Ti₃Mo₄ in I4/mmm by MACE-MPA-0 (machine-learned potential) → lowest zone-centre optic mode frequency (negative when imaginary) 61.92 cm^-1
Ta₅Ru in Cmmm by hybrid DFT (HSE06) → theoretical band gap 0.00 eV
AgCu2AsSe4 in I-42m by hybrid DFT (HSE06) (remark: doubtful) → theoretical band gap 0.59 eV
beta-Ta₂N by DFT (PBEsol) → atomic volume 13.1 Å³/atom
ordered Cd₀.₅Hg₀.₅BeS₂ in I-42m by hybrid DFT (HSE06) → theoretical minimum vertical band gap 2.681 eV, directional harmonic mean hole mass ⟨1/m_h*⟩⁻¹ 0.422 mₑ
MgCd2Sn2Se5 in R3m, R3m order with 30% unlike pairs by optPBE-vdW (remark: doubtful: it includes the strain energy of another functional's geometry) → total energy with respect to the R3m configuration with 20% unlike-atom pairs 1.111 meV atom⁻¹
Ag₇Ga₃ in C2/m by DFT (PBEsol) → formation energy from the elements -0.03 eV/atom
C₈H₅NiS₅ in P2₁, at 1.5 GPa by r²SCAN+D3(BJ) (remark: without LO-TO splitting) → ω_max(Γ) 3267 cm^-1
Nb₅VRhNi in Pmm2 by AM05 (remark: doubtful: it includes the strain energy of another functional's geometry) → formation energy from the elements -0.14 eV/atom
SrLaCd₂Si₂ in Pmma by DFT (PBEsol) → formation energy from the elements -0.43 eV/atom
ScNi₄Zn in F-43m, +1.5% (001) biaxial strain by DFT (PBEsol) → atomic volume 12.5 Å³/atom
TiCoPtAl in I-4m2 by r²SCAN+rVV10 → formation energy from the elements -0.77 eV/atom
CoNi3Cu4 in P4mm by EAM (force field) → lowest zone-centre optic mode frequency (negative when imaginary) 134.3 cm^-1
AgAlSTe in C2, I212121 atomic arrangement by DFT (r2SCAN) → theoretical band gap 1.47 eV
Sr₂Pt₃CuSn₄ in P-4m2 by DFT (LDA) → density of states within about 0.2 eV of the Fermi energy 0.450 states/eV per atom
Ag6ZnGa in P4/mmm by r²SCAN+SOC → formation energy from the elements 0.01 eV/atom
CoRuAl in P3m1, in the CoAgAl lattice by PET-OMat-S (machine-learned potential) → Voigt–Reuss–Hill shear modulus 51.81 GPa, VRH Young's modulus 132.2 GPa, C11 182.4 GPa, C12 84.53 GPa, C13 44.99 GPa, C33 177.7 GPa
ordered NbPd₂In₀.₅Ga₀.₅ in Pmmm, shear strain of +6.75% between the [001] and [100] directions by SevenNet-l3i5 (machine-learned potential) → E(ε) − E(0) 9.235 meV atom⁻¹, shear stress 2.629 GPa
NpSO₅, nanosheet by PBEsol+U+D3(BJ) → electron affinity 5.43 eV
Pd₉CuSn₂ in P4/mmm, -1% uniaxial deformation along [110] by PET-OMat-S (machine-learned potential) → atomic volume 15.8 Å³/atom
PtRhNiAl₃ in P4mm by r²SCAN+rVV10 → density of states within about 0.2 eV of the Fermi energy 0.336 states/eV per atom
LiIn₃Sb₂Te₂ in P-4m2 by DFT (r2SCAN) → atomic volume 34.2 Å³/atom
LiNb₁₃O₃₃ in C2/m, shear strain of +0.75% between the [100] and [010] directions by BEEF-vdW (remark: doubtful: the cells may differ in a second way, such as a distortion that only some of them made, so their differences needn't come from the stated change) → directional harmonic mean hole mass ⟨1/m_h*⟩⁻¹ 8.081 mₑ
CsCdSb in P63mc by MACE-MPA-0 (machine-learned potential) → C44 2.05 GPa, polycrystalline Poisson's ratio ν (Hill average) 0.330
SiMnSe₄ in C2/m by r²SCAN+rVV10 → average Si-site bond length (6 nearest neighbors) 2.457 Å
SnZrTi₂O₈ in P422 by mTASK → theoretical band gap 2.62 eV
Mo₂Ga₂C in P6₃/mmc, -1.6% uniaxial deformation along [0001] by DFT (r2SCAN) → atomic volume 14.4 Å³/atom
Sc₅IrIn₄ in P4/mmm, +1% (001) biaxial strain by LAK → theoretical band gap 0.00 eV
Fe₂Pd₅ in Immm by DFT (PBEsol) → atomic volume 13.9 Å³/atom
TaW2C in Cmmm by hybrid DFT (HSE06) (remark: doubtful: it includes the strain energy of another functional's geometry) → formation energy from the elements -0.07 eV/atom
CaRh₃Ga₂ in P6/mmm by DFT (LDA) → formation energy from the elements -0.65 eV/atom
Ba2PbMoO6 in C2/m by hybrid DFT (HSE06) → theoretical band gap 2.29 eV